Simulation summary

Q: What does r²SCAN give for tetragonal Zr2RuPdBi2 in #122?
A: The ΔE(VB1–VB2) is 0.00 eV.

Q: What does r²SCAN give for rhombohedral Na3Y3ZrS8 in #166?
A: The ΔE(VB1–VB2) is 0.00 eV.

Task: estimate the r²SCAN result for orthorhombic trilithium niobate in #31.
Answer: ΔE(VB1–VB2) 0.00 eV

Q: What does r²SCAN give for tetragonal Na5TbMo4O16 in #88?
A: The ΔE(VB1–VB2) is 0.00 eV.

Task: estimate the r2SCAN+rVV10 result for trigonal boron monoselenide in #164.
Answer: ΔE(VB1–VB2) 0.92 eV

Task: estimate the r2SCAN+rVV10 result for orthorhombic RbK2CaI5 in #71.
Answer: ΔE(VB1–VB2) 0.02 eV

Q: What does r2SCAN+rVV10 give for monoclinic C6H11N9O10 in #4?
A: The ΔE(VB1–VB2) is 0.01 eV.

Task: estimate the r²SCAN result for rhombohedral K3Na3HgF8 in #166.
Answer: ΔE(VB1–VB2) 0.00 eV

Task: estimate the r2SCAN+rVV10 result for monoclinic Cs3K2TlBr6 in #12.
Answer: ΔE(VB1–VB2) 0.66 eV

Q: What does r2SCAN+rVV10 give for monoclinic AgHgBrF2 in #11?
A: The ΔE(VB1–VB2) is 0.14 eV.

Task: estimate the r²SCAN result for orthorhombic InTaTeO5(TeO3) in #29.
Answer: ΔE(VB1–VB2) 0.52 eV

Task: estimate the r2SCAN+rVV10 result for monoclinic GaGeBr5 in #9.
Answer: ΔE(VB1–VB2) 0.36 eV

Q: What does r2SCAN+rVV10 give for monoclinic TlGeClF2 in #11?
A: The ΔE(VB1–VB2) is 0.02 eV.

Q: What does r²SCAN give for monoclinic Ba2NdAlO5 in #4?
A: The ΔE(VB1–VB2) is 0.05 eV.

Q: What does r2SCAN+rVV10 give for Cs2CdBr2Cl2 in I4/mmm?
A: The ΔE(VB1–VB2) is 0.05 eV.

Q: What does r²SCAN give for weberite-type Nd3NbO7 in #62?
A: The ΔE(VB1–VB2) is 0.00 eV.

Q: What does r2SCAN+rVV10 give for monoclinic C6H6Br3N in #11?
A: The ΔE(VB1–VB2) is 0.32 eV.

Task: estimate the r²SCAN result for rhombohedral KTmS2 in #166.
Answer: ΔE(VB1–VB2) 0.00 eV

Task: estimate the r²SCAN result for tetragonal Rb3Cd2Cl2F5 in #139.
Answer: ΔE(VB1–VB2) 0.18 eV

Task: estimate the r2SCAN+rVV10 result for rhombohedral germanium(II) telluride.
Answer: ΔE(VB1–VB2) 1.48 eV

Task: estimate the r²SCAN result for monoclinic BaAl2TeO6 in #15.
Answer: ΔE(VB1–VB2) 0.11 eV

Task: estimate the r2SCAN+rVV10 result for triclinic C6H7O3F in #1.
Answer: ΔE(VB1–VB2) 0.38 eV

Task: estimate the r²SCAN result for monoclinic RbSe2IO8 in #12.
Answer: ΔE(VB1–VB2) 0.48 eV

Task: estimate the r²SCAN result for monoclinic Cd2Sn3O8 in #12.
Answer: ΔE(VB1–VB2) 0.21 eV